{"formula": "wurtzite aluminum nitride", "sg": "P63mc", "case": "aluminum vacancy complexed with a substitutional germanium impurity at the aluminum site, charge 0, spin 1, about C1 symmetry, nucleus: Al with 4 N at 1.87 to 1.89 Å, 1.87 Å from the atom with the most spin, the higher in isotropic coupling's size of 2 such", "xc": "DD-PBE0 on HSE06 geometries", "remark": "the isotropic part lacks core polarization", "isotropic ²⁷Al HFCC [MHz]": -14.4, "axial part b of the aluminum-27 hyperfine interaction (A∥ = A_iso + 2b) [MHz]": 0.55}
{"formula": "α-alumina", "case": "substitutional silicon impurity at the aluminum site complexed with a substitutional calcium impurity at the aluminum site, charge +2, spin 1, about C1 symmetry, nucleus: Al with 6 O at 1.80 to 2.20 Å, 2.2 Å from the atom with the most spin", "xc": "DD-PBE0 on HSE06 geometries", "remark": "the isotropic part lacks core polarization", "isotropic ²⁷Al HFCC [MHz]": -12.9, "axial part b of the aluminum-27 hyperfine interaction (A∥ = A_iso + 2b) [MHz]": 0.29}
{"formula": "ordered Hf0.5Zr0.5O2", "sg": "Pc", "case": "substitutional aluminum impurity at the zirconium site complexed with a substitutional aluminum impurity at the zirconium site, polar orthorhombic phase, Hf and Zr in alternate (001) planes, charge -1, spin 1/2, about C1 symmetry, nucleus: Al with 6 O at 1.87 to 2.04 Å, part of the defect, 1.87 Å from the atom with the most spin", "xc": "PBEsol on HSE06 geometries", "remark": "this charge is never the stable one; the isotropic part lacks core polarization", "isotropic ²⁷Al HFCC [MHz]": -24.6, "axial part b of the aluminum-27 hyperfine interaction (A∥ = A_iso + 2b) [MHz]": 1.15}
{"formula": "low quartz (silica)", "case": "potassium in an interstitial position complexed with a substitutional aluminum impurity at the silicon site, charge +1, spin 1/2, about C1 symmetry, nucleus: Al with 4 O at 1.68 to 1.79 Å, part of the defect, 1.79 Å from the atom with the most spin", "xc": "hybrid DFT (HSE06)", "remark": "HSE06, which gave the structure, may spread the hole too far; the isotropic part lacks core polarization", "isotropic ²⁷Al HFCC [MHz]": -28.6, "axial part b of the aluminum-27 hyperfine interaction (A∥ = A_iso + 2b) [MHz]": -0.48}